DFT results

The (110) face of TmYBC<sub>2</sub> (space group I4mm, tetragonal) was studied in PBE, where its PBE-calculated energy barrier ΔE‡ for splitting an incoming NH<sub>3</sub> gas molecule equals 0.00 eV, its activation energy for dissociation of adsorbed NH<sub>3</sub> (PBE) equals 0.40 eV, its PBE NH<sub>3</sub> dissociation transition state energy E<sub>TS</sub> equals -0.40 eV, its non-dissociative adsorption energy of NH<sub>3</sub> calculated with the PBE functional equals -0.80 eV and its PBE final-state energy E<sub>FS</sub> for NH<sub>3</sub> dissociation into adjacent fragments equals -1.73 eV.